First-principles data

Formula; Space group; Case; Theory; Result
Hg4SiGe3; Pmm2; -; vdW-DF-cx; density of states within about 0.2 eV of the Fermi level 0.522 states/eV per atom
V2MoGe; Ama2; -; PBEsol; formation energy -0.4 eV per atom
La3Cu; Imm2; -; r2SCAN; computed band gap 0.0 eV
La2HfSn2; Immm; -; SevenNet-l3i5 (machine-learned potential); formation energy -0.5 eV per atom
Cr3WB4; Pc; +1.2% biaxial strain in the (001) plane; PBEsol; "density of states within about 0.4 eV of the Fermi level 0.597 states/eV per atom; energy relative to the unstrained cell 5.037 meV/atom; mean in-plane stress, positive in tension 7.680 GPa"
Mn2Ga2Si; P-3m1; spins alternating (11-20) planes; PBEsol; "density 6.663 g/cm³; mean distance to the nearest neighbour 2.403 Å"
Sc2SnN3; P-3m1; -; r2SCAN; "density 5.891 g/cm³; mean distance to the nearest neighbour 2.219 Å; lattice constant a 3.200 Å; lattice constant c 7.967 Å"
Nb2CuCS2; P3m1; -; LAK; volume 15 Å³ per atom